First-principles data

r2SCAN+rVV10 run on Co1 Ge1 Te3 (R-3), T/K = 600 finished: third- to second-order force ratio F3/F2 in percent at classical thermal displacements = 22, percentage of the inverse lifetime of heat-carrying phonons due to four-phonon collisions = 13, percentage of lattice thermal conductivity from wave-like tunnelling = 2
r²SCAN run on francium yttrium fluoride FrY3F10 (Fm-3m), T/K = 600 finished: third- to second-order force ratio F3/F2 in percent at classical thermal displacements = 25, percentage of the inverse lifetime of heat-carrying phonons due to four-phonon collisions = 12, percentage of lattice thermal conductivity from wave-like tunnelling = 31
r²SCAN run on Al1 Ba2 O6 Sb1 (Fm-3m), T/K = 300 finished: third- to second-order force ratio F3/F2 in percent at classical thermal displacements = 14, percentage of the inverse lifetime of heat-carrying phonons due to four-phonon collisions = 5, percentage of lattice thermal conductivity from wave-like tunnelling = 5
r2SCAN+U run on magnesium nickel tantalum oxide Mg2Ni2Ta2O9 (P-3c1), T/K = 600 finished: third- to second-order force ratio F3/F2 in percent at classical thermal displacements = 22, percentage of the inverse lifetime of heat-carrying phonons due to four-phonon collisions = 8, percentage of lattice thermal conductivity from wave-like tunnelling = 17
r²SCAN run on magnesium mercury sulfide MgHgS2 (Cm), T/K = 300 finished: third- to second-order force ratio F3/F2 in percent at classical thermal displacements = 26, percentage of the inverse lifetime of heat-carrying phonons due to four-phonon collisions = 26, percentage of lattice thermal conductivity from wave-like tunnelling = 8
r²SCAN run on rubidium gadolinium oxide RbGdO2 (R-3m), T/K = 600 finished: third- to second-order force ratio F3/F2 in percent at classical thermal displacements = 25, percentage of the inverse lifetime of heat-carrying phonons due to four-phonon collisions = 22, percentage of lattice thermal conductivity from wave-like tunnelling = 7
r2SCAN+U run on double perovskite Ca2CoTeO6, T/K = 300 finished: third- to second-order force ratio F3/F2 in percent at classical thermal displacements = 14, percentage of the inverse lifetime of heat-carrying phonons due to four-phonon collisions = 9, percentage of lattice thermal conductivity from wave-like tunnelling = 9
r2SCAN+U run on Ba1 Mn3 O12 P3 (Imma), T/K = 600 finished: third- to second-order force ratio F3/F2 in percent at classical thermal displacements = 20, percentage of the inverse lifetime of heat-carrying phonons due to four-phonon collisions = 12, percentage of lattice thermal conductivity from wave-like tunnelling = 30